Simulation summary

According to GFN1-xTB (tight binding), W3MoS8 (space group Imm2) (+0.75% biaxial strain in the (010) plane) has a hole mass (harmonic mean over directions) of 0.738 m_e, an energy relative to the unstrained cell of 1.343 meV/atom and a mean in-plane stress, positive in tension of 1.650 GPa. According to DFT (LDA), InAlO3 (space group R3) (+2.25% biaxial strain in the (0001) plane, other dimensions held) (remark: doubtful) has a hole mass (harmonic mean over directions) of 3.175 m_e. At the DFT-PBE level, TaNbO5 (space group P21/m) (+1.6% biaxial strain in the (001) plane, other dimensions held) shows a hole mass (harmonic mean over directions) of 2.430 m_e, an energy relative to the unstrained cell of 6.949 meV/atom and a mean in-plane stress, positive in tension of 4.995 GPa. According to PBE+D3(BJ), W4S3Se5 (space group Cm) (+1.5% biaxial strain in the (100) plane, other dimensions held) has a hole mass (harmonic mean over directions) of 0.696 m_e, an energy relative to the unstrained cell of 6.514 meV/atom and a mean in-plane stress, positive in tension of 3.683 GPa. At the LDA (VWN) level, AlBN2 (space group P-6m2, hexagonal) (pressure: 6 GPa) shows a hole mass (harmonic mean over directions) of 1.717 m_e. At the DFT (LDA) level, Ca3Li3SbPAs (space group P-6, hexagonal) shows a hole mass (harmonic mean over directions) of 0.238 m_e. According to rVV10, MoSeTe (space group P6_3mc, hexagonal) has a hole mass (harmonic mean over directions) of 1.135 m_e, a shear modulus (Hill average) of 29.20 GPa, a Young's modulus (Hill average) of 72.19 GPa, an elastic constant C11 of 135.5 GPa and an elastic constant C12 of 34.97 GPa. According to DFT-PBE, YInGa2O6 (space group Cm, monoclinic) (remark: doubtful) has a hole mass (harmonic mean over directions) of 1.491 m_e.